Calculated properties

| Compound | Case | Theory | Remark | Result |
|---|---|---|---|---|
| the reaction Rh(EtCp)(cod)* → Rh(cod)* + (EtCp)* on Rh(211) precovered with 1.1 (EtCp) per nm² | 1.78 nm² cell, cod: 1,5-cyclooctadiene | rev-vdW-DF2 | this method missed its lab check on clean surfaces' barriers; an adsorbate's ring lies on the surface, and has nearly left its metal | activation barrier from the adsorbed reactant 0.18 eV |
| reaction Hf(MeCp)(NH)* → Hf(MeCp)* + NH* on Hf/N-terminated HfN(100) | - | harmonic transition-state theory on RPBE//rev-vdW-DF2 | - | log10 of the forward rate constant in s⁻¹ (200 °C) -9.9; log10 of the forward rate constant in s⁻¹ (300 °C) -5.9; log10 of the forward rate constant in s⁻¹ (400 °C) -3.1; log10 of the backward rate constant in s⁻¹ (300 °C, per site at unit coverages) 6.4 |